- gaseous Ir(NH3), name: ammineiridium: ωB97M-V//ωB97X-D3(BJ) iridium 6s content of the orbital vacated by vertical electron removal 62 %, iridium 5d content of the orbital vacated by vertical electron removal 34 %, RMS radius of the orbital vacated by vertical ionization 1.7 Å
- gaseous Ir(NMe2), name: (dimethylamido)iridium: ωB97M-V//ωB97X-D3(BJ) iridium 6s content of the orbital vacated by vertical electron removal 59 %, iridium 5d content of the orbital vacated by vertical electron removal 37 %, RMS radius of the orbital vacated by vertical ionization 1.6 Å